Simulation summary

1. CCHCH₂CCCH₂CH₂CO* on Ir(211): rev-vdW-DF2 shortest interfacial C–Ir bond, adsorbate C to surface Ir 1.97 Å, shortest interfacial O–Ir bond, adsorbate O to surface Ir 2.16 Å, longest C-C bond length in the adsorbate 1.55 Å, adsorbate C–O bond length 1.26 Å